formula & space group & system & method & remark & result \\
\hline
CdTe & No. 216 & slip by 1/2[1-10] on the (111) plane, shuffle set, εxx = εyy = −2% with x and y in the slip plane & r²SCAN & - & slip vector length 4.544 Å \\
amorphous InGaZnO4 of low density (5.24 g/cm³) & - & In atom (neighbours O at 2.03, 2.08, 2.09, 2.17 and 2.36 Å; nearest metal Zn at 3.03 Å; 2.63 Å from the defect) at interstitial H (charge +1; as a hydroxyl; nearest metals Ga at 2.3 Å, Zn at 2.5 Å, In at 2.6 Å, Ga at 2.8 Å and Zn at 3.4 Å) & r²SCAN ΔSCF & not checked against measurements; a learned potential made the glass; includes a lasting rearrangement of the glass; without the cell's charged background, about 0.2 eV higher per unit of positive charge & core-level In 3d binding-energy shift (relative to its element's mean in the defect-free film) 0.12 eV \\
wurtzite Al0.75Sc0.25N with Be on 4.17% of the cation sites and O on 4.17% of the anion sites & - & stress-free, one quasi-random Al34Sc12Be2N46O2 cell, uniform polarization reversal through the layered hexagonal structure & r²SCAN+rVV10 & this method missed its lab check; real films switch at far lower fields & intrinsic coercive field from the path's steepest slope (forward) 16.9 MV/cm; intrinsic coercive field from the path's steepest slope (backward) 16.6 MV/cm \\
elementary step COOH* → CO* + OH* on Si-terminated RhSi(011) in the MnP structure (b < a < c setting) & - & - & rev-vdW-DF2 & this method missed its lab check; the saddle is mainly another motion than the bond's breaking & activation barrier from the adsorbed reactant 0.87 eV \\
F-43m SiGe containing 2.2×10²⁰ cm⁻³ of N_Si defects (0.926% of Si sites) & - & chemically ordered alloy, periodic neutral impurities, r2SCAN lattice of the undoped host, spin-orbit coupling neglected & r²SCAN & not checked against measurements & dopant scattering potential for electrons (rms matrix element times cell volume, between states 0.38 Å⁻¹ apart and 0.00 eV from the band edge) 110 eV Å³ \\
surface dissociation step Si2Cl6* + * → SiCl2SiCl3* + Cl* on Ni/Si-terminated NiSi(111) & - & - & rev-vdW-DF2 & this method missed its lab check & activation barrier from the adsorbed reactant 0.41 eV; energy of the transition state relative to the gas-phase reactant -0.13 eV \\
Ca-doped wurtzite ZnO with Ca on 16.7% of cation sites & - & zero pressure, one Zn40Ca8O48 SQS & PBEsol & the same calculation in r2SCAN+rVV10 missed its lab check & optical permittivity perpendicular to c 4.59; optical permittivity along c 4.66 \\
non-crystalline Ga2O3 & - & O atom (bonded to 3 Ga; 2.72 Å from the defect) at interstitial H (charge +1; as a hydroxyl; nearest metals Ga at 2.4 Å, Ga at 2.6 Å, Ga at 2.6 Å, Ga at 3.1 Å and Ga at 3.4 Å) & LAK on r²SCAN geometries & such values missed their lab check; a learned potential made the glass; includes a lasting rearrangement of the glass & quadrupole coupling C_Q of ¹⁷O 5.38 MHz \\
hydroxylated (111)-oriented slab of bixbyite In2O3 with 3.4 bridged OH groups per nm² & - & S atom (in C2H5S; bonded to C, and to In of the surface; accepting 2 H bonds from O) of reacted EtSH (split into C2H5S (on In) and H (on O)), at a coverage of 0.56/nm² & r²SCAN ΔSCF on r²SCAN+rVV10 geometries & its lab check passed, but had no case like this; other products may be lower & core-level S 2p3/2 binding energy (from the vacuum level of the adsorbate-free surface, calibrated to one measured line) 165.88 eV \\
Co(CO)3(NO) on clean Ru(0001) & - & molecular adsorbate, areal density 0.99 nm⁻² & rev-vdW-DF2 & the same calculation in r2SCAN+rVV10 missed its lab check; partly dissociated, with a bond stretched by over 18% & adsorption energy (negative if bound) -3.63 eV \\
a-InGaZnO (In:Ga:Zn = 1:2:1) & - & O vacancy (charge +1; the missing O was bonded to 3 In; nearest metals In at 2.0 Å, In at 2.2 Å, In at 2.8 Å, Ga at 3.3 Å and Ga at 3.9 Å) & r²SCAN & not checked against measurements; a learned potential made the glass; this form is never the stable one in HSE06 & standard deviation of the whole ESR pattern from In, Ga and H hyperfine splittings 315.9 mT; standard deviation of the whole ESR pattern from In, Ga and H hyperfine splittings (without the nucleus that adds most) 107.0 mT; participation ratio of the spin (as a share of a cell of about 170 atoms) 0.052 \\
gas-phase dipolar dissociation e⁻ + CoH(CO) → CoH⁻ + CO⁺ + e⁻ & - & - & B2GP-PLYP-D3(BJ)//ωB97X-D3(BJ) & not checked against measurements; the double hybrid and the other functionals disagree; a ground state's spin is unsure & thermochemical threshold energy at 0 K 15.68 eV \\
hexagonal La2O3 & No. 164 & H atom occupying an O lattice site, 1a site, nearest neighbours 6 La + 6 O, d_avg = 2.94 Å & r²SCAN with HSE06 band edges & a lower state may be missing; a further charge may be stable; this method missed its lab check & highest stable charge 1 e \\
NH2/NH-terminated amorphous Si3N4 (4.3 NH2/nm², 4.3 NH/nm²) & - & MoCl5 adsorbed on a full inhibitor layer of acetic acid (bound by AcOH + NH2* → C2H3O2* + NH3; 4.3 per nm²), 1.16 nm² slab cell, gas phase at 10 Pa & transition-state theory on optB88-vdW//r²SCAN+rVV10 & not checked against measurements; one patch of a glass that a learned potential made; the slab has a lower form; with estimated vibrations & log10 of the equilibrium fractional coverage by the intact molecule, ignoring reactions (400 °C) -8.7 \\
4H-SiC & - & C antisite on the Si site paired with a Si vacancy, 4H polytype, charge -1, Cs symmetry, local vibrational mode: the 3rd highest of 3, mostly of atoms other than the defect's C, in a phonon gap & r²SCAN & the ground state's spin is unsure & share of the mode's kinetic energy (on a C 1.71 Å from the defect's C) 0.54; share of the mode's kinetic energy (on a nearby Si) 0.07; share of the mode's kinetic energy (on a C 1.68 Å from the defect's C) 0.04; share of the mode's kinetic energy (on the defect's C) 0.03; share of the mode's kinetic energy (on a nearby C) 0.02 \\
Si(100)-(2×1) with H-Si-Si-H surface dimers (one H per dimer atom) & - & reaction Si-H* + Hf(MeCp)2Me(OMe) → Si-Hf(MeCp)2(OMe)* + CH4 (Hf(MeCp)2Me(OMe) = methoxo(methyl)bis(methylcyclopentadienyl)hafnium), 1.18 nm² supercell & r²SCAN+rVV10 & - & H-C distance at the transition state (a bond that the reaction forms) 1.37 Å; Hf-Si distance at the transition state (a bond that the reaction forms) 3.96 Å; Si-H distance at the transition state (a bond that the reaction breaks) 1.94 Å; Hf-C distance at the transition state (a bond that the reaction breaks) 2.41 Å; lower bound on the transition state's imaginary frequency 1068 cm-1; zero-point correction to the transition-state energy (relative to the separated reactants) -0.03 eV \\
gas-phase reaction Sb(SiMe3)3 + HF → Sb(SiMe3)2F + SiHMe3 & - & - & transition-state theory on ωB97M(2)//PBE0-D3(BJ) & not checked against measurements; the barrier from the reactants' complex may be much higher & log10 of the rate per molecule in s⁻¹ under 100 Pa of the co-reactant (200 °C) -18.5; log10 of the rate per molecule in s⁻¹ under 100 Pa of the co-reactant (300 °C) -14.6; log10 of the rate per molecule in s⁻¹ under 100 Pa of the co-reactant (400 °C) -11.9 \\
bare NiAl(110) following hydrogen adsorption, 13.0 × 10¹⁴ cm⁻² H added & - & 0.92 nm² surface cell & r²SCAN+rVV10 & - & mean Bader charge before the modification (surface Al bonded to 1 H of the added atoms) 1.51 e; mean Bader charge after the modification (surface Al bonded to 1 H of the added atoms) 1.84 e; mean length of the intact back bonds to Ni before the modification (surface Al bonded to 1 H of the added atoms) 2.508 Å; mean length of the intact back bonds to Ni after the modification (surface Al bonded to 1 H of the added atoms) 2.480 Å \\
a-InGaZnO (In:Ga:Zn = 1:3:2) & - & O atom (bonded to 1 In, 1 Ga and 1 Zn; 2.92 Å from the defect) at interstitial H (charge -1; as H on metal; nearest metals Zn at 1.7 Å, Zn at 1.7 Å, Zn at 2.4 Å, Zn at 3.1 Å and In at 3.1 Å) & r²SCAN & such values missed their lab check; a learned potential made the glass; usually not the lowest form at this charge & quadrupole coupling C_Q of ¹⁷O 4.08 MHz; field-gradient asymmetry η 0.87 \\
one carbon atom incorporated on the silicon sublattice in the outermost plane of the silicon-terminated (111) face of CoSi2 & - & - & BEEF-vdW on rescaled rev-vdW-DF2 geometries & the same calculation in rev-vdW-DF2 missed its lab check on pure metals; the thin clean slab is slightly more stable with its upper planes slid & substitution energy (C taken from gaseous CH4 minus 2 H2, Si returned to solid Si) 3.64 eV \\
monoclinic HfO2 & P21/c & B on Hf's site, charge 0, C1 symmetry, local vibrational mode: the 3rd highest of 3, mostly of atoms other than the defect's B & r²SCAN & its lab check passed, but had no case like this & harmonic wavenumber 967 cm-1; harmonic wavenumber (¹⁰B in place of ¹¹B at the defect's B) 968 cm-1 \\
TiSb2 & No. 140 & structure optimized with r2SCAN & LAK & - & mean Fermi velocity 3.90 ×10⁵ m/s \\
the aqueous cleavage of the Si-C bond of Si(OSiH3)2(OH)-CH3 (a cluster model of a low-k organosilicate) by acid hydrolysis with H3O⁺ & - & 3 further explicit waters, etchant at 1 mol/L, an alternative to the lowest path found, direct path with no adduct & r²SCAN-D4/SMD//B3LYP-D4 & this method missed its lab check; rough, as a constrained structure stands in for a saddle; probably too high, as the hydronium must stay beside the bond & Gibbs energy barrier at 25 °C (largest rise from the reactants or any minimum reached first) 178.6 kJ/mol \\
amorphous In-Ga-Zn oxide (In:Ga:Zn = 2:2:1) & - & O atom (bonded to 1 In, 1 Ga and 1 Zn; 1.69 Å from the defect) at interstitial H (charge +1; as a hydroxyl; nearest metals Ga at 2.3 Å, Ga at 2.5 Å, Zn at 2.6 Å, In at 2.7 Å and Zn at 3.2 Å) & r²SCAN & such values missed their lab check; a learned potential made the glass & quadrupole coupling C_Q of ¹⁷O 4.24 MHz; field-gradient asymmetry η 0.40 \\
Σ89 (850)[001] symmetric tilt grain boundary in fcc Rh & - & - & RPBE & the same calculation in r2SCAN missed its lab check & grain boundary energy 1.443 J/m² \\
gaseous (CF3CO)2O & - & name: trifluoroacetic anhydride & ωB97M-V//ωB97X-D3(BJ) & - & change in the cation's energy on relaxing from the neutral's geometry -0.75 eV; change in the anion's energy on relaxing from the neutral's geometry -0.68 eV \\
amorphous Al2O3 with 7.2 OH per nm² & - & reaction O-[C3H9Si]* + MoO2Cl2 → O-MoOCl2(O[C3H9Si])* at a full inhibitor layer of hexamethyldisilazane (bound by SiMe3(NHSiMe3) + H* → SiC3H9* + SiC3H11N; 2.7 per nm²), 1.11 nm² cell, gas at 10 Pa & transition-state theory on optB88-vdW//r²SCAN+rVV10 & not checked against measurements; one patch of a glass that a learned potential made; the slab has a lower form; with estimated vibrations & log10 of the rate constant of the reaction from the adsorbed state in s⁻¹ (400 °C) 2.5 \\
gas-phase reaction Ru(C2H5)Cp(CO)2 → RuHCp(CO)2 + C2H4 & - & - & RPBE//PBE0-D3(BJ) & not checked against measurements & reaction enthalpy at 298 K 32.3 kJ/mol \\
an isolated pair of neutral W and Bi atoms & - & lowest electronic state found, relative to the separate atoms & scalar-relativistic Hartree-Fock & not checked against measurements & interaction energy (1 Å apart) 366.2 eV; interaction energy (1.1 Å apart) 238.6 eV \\
an extra Sb atom in hydrogenated amorphous silicon nitride (SiN:H) with 20% H & - & charge +1, Fermi level at mid-gap, mean over cells' lowest sites & PBEsol on r²SCAN geometries & not checked against measurements; the glass is a bond-switching model; the guest binds to a flaw of the glass in some cells & solution energy (against bulk Sb) 2.26 eV; solution energy (against a free Sb atom) -0.84 eV \\
TiCp2Cl2 adsorbed on α-cristobalite SiO2(101) with 4.9 single silanols per nm² & - & molecular adsorbate, areal density 0.61 nm⁻² & rev-vdW-DF2//r²SCAN+rVV10 & the same calculation in r2SCAN+rVV10 missed its lab check & adsorption energy (negative if bound) -0.84 eV \\
polar orthorhombic (Pca21) HfO2 with La on 12.5% of the cation sites and F on 6.25% of the anion sites & - & stress-free, one quasi-random Hf28La4O60F4 cell, uniform polarization reversal with the polar and spacer layers swapping roles & r²SCAN+rVV10 & another path to the same state is lower & volume per cation site (at the transition state) 36.76 Å³; theoretical band gap (at the transition state) 5.1 eV \\